Within r2SCAN on r2SCAN+rVV10 geometries, intact adsorbed AlMe2(OiPr) on bare Si(100), with buckled dimers (p(2×2)) (coverage 0.85 per nm²) (remark: at best metastable, as a reacted form is lower) is found to have an adsorbate-induced vacuum level shift relative to the adsorbate-free surface of -0.49 eV.